Calculated properties

crystal; space group; method; remark; electron effective mass m* [m_e]
orthorhombic CrMg₂SO₈; No. 38; r2SCAN; doubtful; 2.79